rev-vdW-DF2 predicts that CoPt4Fe3 in I4/mmm (remark: not the ground state) has a calculated energy gap of 0.00 eV.

GW (G₀W₀@PBE) predicts that Zn3MgSTe3 in Amm2 (+1% [100] uniaxial strain) has a calculated smallest direct gap of 1.367 eV.

r²SCAN+D3(BJ) gives Cl in Cmce (+2.25% [100] uniaxial strain) a mh* (harmonic average over directions) of 3.248 m₀.

DFT-r2SCAN gives LiGaS2 in I-42d a bulk modulus B of 48 GPa.

MS-PBEl gives Re2Nb5 in R-3m a calculated energy gap of 0.00 eV.

HSE06+D3 gives Al2Ga6Se5S3 in P3m1 (+1.5% isotropic strain within the (0001) plane) a calculated energy gap of 1.80 eV.

DFT-r2SCAN gives Pd3Sc2Y in P4/mmm (P = 10 GPa) a D(E) averaged from about 0.2 eV below to about 0.2 eV above EF of 0.585 states/eV per atom.

MACE-MPA-0 (machine-learned potential) gives Mo3WNb3 in Fmm2 (-2.25% [010] uniaxial strain) a strain energy Es of 5.514 meV per atom and a uniaxial stress σ (positive in tension) of -4.705 GPa.

MACE-MPA-0 (machine-learned potential) gives Fe13CoIr2 in P4/mmm a bulk modulus B of 204 GPa.

DFT (LDA) gives Ca2IrPtO6 in P-3m1 (on the lattice of Ba2IrPtO6) a calculated energy gap of 0.00 eV.

DFT-HSE06 predicts that Ge3SeTe2 in Pmmn (+1% biaxial strain in the (100) plane) has a V/N of 26.2 Å^3/atom.

DFT-r2SCAN gives BaSrAgP in F-43m an effective mass of electrons of 0.16 m₀.